With r2SCAN+rVV10, we obtain for Hf_W–V_Se complex in free-standing monolayer 2H-WSe<sub>2</sub> a q at E<sub>F</sub> = E<sub>VBM</sub> + E<sub>g</sub>/2 of -1 e.

Calculations on H diffusion toward the bulk at the W(110) surface (H areal density 1.8 nm⁻², initial state: most stable subsurface site ≤ 2.15 Å deep, final state: most stable site 2.15–4.3 Å deep, no tunneling) with BEEF-vdW + harmonic transition-state theory on rescaled rev-vdW-DF2 geometries and vibrations yield a log₁₀[k(200 °C)/s⁻¹] of 9.3, a log₁₀[k(300 °C)/s⁻¹] of 10.0 and a log₁₀[k(400 °C)/s⁻¹] of 10.5.

With DFT (r2SCAN), we obtain for a regular O atom near the interface of amorphous Al2O3 on ZnO(11-20) (3.1 Å into the amorphous Al2O3 from interface 1, total charge +1, reaction: O-H → H on another O, sought towards the channel's middle) (remark: one path at one site in one model; not checked against measurements) an E<sub>a</sub>,fwd of 1.11 eV, an E<sub>TS</sub> − E<sub>FS</sub> of 0.74 eV and a reaction energy ΔE<sub>r</sub> (E<sub>FS</sub> − E<sub>IS</sub>) of 0.37 eV.

With HSE06 on r2SCAN geometries, we obtain for an O atom (bonded to 3 In; 2.67 Å from the defect) at an O vacancy holding one H (charge +1; as H on metal; the missing O was bonded to 1 In, 1 Ga and 2 Zn; nearest metals Ga at 2.0 Å, Zn at 2.2 Å, Zn at 2.4 Å, In at 3.0 Å and Ga at 3.1 Å) in amorphous InGaZnO<sub>4</sub> (a-InGaZnO<sub>4</sub>) (remark: such values missed their lab check; a learned potential made the glass) a C_Q (e²qQ/h) of ¹⁷O of 5.19 MHz.

Calculations on the band of the O-H stretch of hydrogen-bonded OH bonded to two Al (2 modes per cell) at the reacting site before the step O-H* + HfCl4 → O-HfCl3* + HCl on hydroxylated α-Al<sub>2</sub>O<sub>3</sub>(0001) (15.3 bridging OH/nm²) (slab model with a cell area of 1.4 nm²) with DFT (PBEsol) (remark: such values missed their lab check in r2SCAN+rVV10) yield an ω<sub>harm</sub> (intensity-weighted mean) of 3402 1/cm.

With r2SCAN+rVV10, we obtain for the etch step (*O)3SiF + HCl(g) → (*O)2SiClF + *OH (HCl breaking the Si-O back bond) on amorphous SiO<sub>2</sub> (4.1 OH/nm²) (site with one Si atom initially bonded to one F (1.58 Å) and three O (1.60, 1.61, 1.63 Å), 1.45 nm² surface cell) (remark: this method missed its lab check on barriers; one patch of a glass that a learned potential made; one site of one small amorphous model; the reference surface relaxed to a lower form; the surface is metastable, as it has a lower form) a forward activation barrier starting from the adsorbed reactant of 1.32 eV, a transition-state energy relative to the separated reactants of 0.98 eV and an E<sub>b</sub>,rev of 1.68 eV.

With r2SCAN+rVV10, we obtain for a zero-bias junction of FE HfO<sub>2</sub>(001) (Pca2_1) with Ta-terminated TaC(111) on both sides (monodomain film of 8 cation layers, rocksalt TaC electrodes strained to the film lattice, sharp interfaces, P relative to cubic fluorite) (remark: not checked against measurements) a polarisation along the film normal at mid-thickness as a proportion of its bulk value of 110 %.

Calculations on the electron-impact fragmentation of TaClBr gas into the cation TaCl⁺ and the atomic anion Br⁻ with B2GP-PLYP-D3(BJ)//ωB97X-D3(BJ) (remark: not checked against measurements; a ground state's spin is unsure) yield a thermochemical threshold at 0 K of 8.70 eV.

Calculations on SiBr<sub>4</sub>(ads) on Si-terminated TiSi<sub>2</sub>(111), C54 phase with detailed balance with unit sticking on r2SCAN+rVV10//rev-vdW-DF2 (remark: the same calculation in rev-vdW-DF2 missed its lab check on binding energies) yield a common logarithm of the desorption rate coefficient k<sub>des</sub> in s⁻¹ at 200 °C of 12.1, a common logarithm of the desorption rate coefficient k<sub>des</sub> in s⁻¹ at 300 °C of 12.8 and a common logarithm of the desorption rate coefficient k<sub>des</sub> in s⁻¹ at 400 °C of 13.2.

Calculations on an O atom (bonded to 1 In and 2 Ga; 3.90 Å from the defect) at an O vacancy holding one H (charge -1; as H on metal; the missing O was bonded to 1 Ga and 3 Zn; nearest metals Zn at 1.7 Å, Zn at 1.8 Å, Zn at 2.3 Å, Ga at 2.8 Å and In at 3.5 Å) in amorphous indium gallium zinc oxide with an atomic ratio of In:Ga:Zn = 1:2:1 with HSE06 on r2SCAN geometries (remark: such values missed their lab check; a learned potential made the glass; metals trap two of the electrons, and in HSE06 such forms are almost never as stable as charge +1) yield a C_Q (e²qQ/h) of ¹⁷O of 4.75 MHz.

Calculations on gaseous Rh(CO)2(NO) (name: dicarbonyl(nitrosyl)rhodium) with binary-encounter-Bethe (BEB) theory on Hartree-Fock orbitals with an ωB97M-V threshold (remark: not checked against measurements; Hartree-Fock's electronic state may differ from DFT's) yield a total electron-impact ionization cross section Q<sub>ion</sub>(10 eV) of 0.179 Å², a total electron-impact ionization cross section Q<sub>ion</sub>(12 eV) of 0.696 Å², a total electron-impact ionization cross section Q<sub>ion</sub>(15 eV) of 1.81 Å², a total electron-impact ionization cross section Q<sub>ion</sub>(20 eV) of 3.63 Å², a total electron-impact ionization cross section Q<sub>ion</sub>(30 eV) of 7.46 Å² and a total electron-impact ionization cross section Q<sub>ion</sub>(50 eV) of 11.2 Å².

With DFT (PBEsol), we obtain for a hydrogen interstitial defect in nickel disilicide [#225] (remark: not checked against measurements; the real crystal may never be dilute in its defects) a defect formation energy relative to the lowest-energy H site at the Ni-rich limit where a native defect becomes spontaneous of 0.47 eV, a defect formation energy relative to the lowest-energy H site at the Si-rich limit where a native defect becomes spontaneous of 0.46 eV and a relative formation energy of H (most stable site = 0) at chemical potentials midway between the two limits of 0.12 eV.